Simulation summary

thermal ALD of WSi2 on Si-terminated tetragonal WSi2(112) from WF6, then SiCl4, then H2, doses: 10 Pa for 2 s then 100 Pa for 10 s then 100 Pa for 10 s, with 5 s purges by a mean-field microkinetic model on rev-vdW-DF2 (worse than guessing on published processes) (remark: this model missed its lab check; some by-products' volatility is assumed; saturation is unsure, as dense layers rebuild the surface; self-limited growth, off the film's composition) => net Si deposition per ALD cycle at 400 °C 0.00 atoms/nm², net W deposition per ALD cycle at 400 °C 0.15 atoms/nm²